DFT results

3R-MoSSe [R3m], -1.5% biaxial strain in the (0001) plane
functional: GFN1-xTB (tight binding)
remark: doubtful: it relaxed to a cell whose proportions differ from the given one's by over 8%
calculated Eg (direct): 1.473 eV